HfO2(-111) (monoclinic, hydroxylated, 2.3 terminal OH nm⁻² + 2.3 bridging OH nm⁻²), C atom (in C4H12HfN2; bonded to 3 H and N; one of 4 alike) of the adsorbed product of the step O-H* + O-Hf(NMe2)3* → (O)2Hf(NMe2)2* + HNMe2 (earlier: Hf(NMe2)4 binds at O-H and loses NMe2 as HNMe2), surface coverage 0.76 nm⁻²
functional: r²SCAN on r²SCAN+rVV10 geometries
remark: the product may have lower forms
Bader effective charge of carbon in the ground state: 0.36 e
final-state Bader charge of C, including the core-hole charge: -0.74 e
number of electrons gained by the adsorbate on core-hole formation from Bader analysis, which overestimates the charge transfer: 0.15
spread of the C 1s initial-state shifts across like atoms (highest minus lowest): 0.50 eV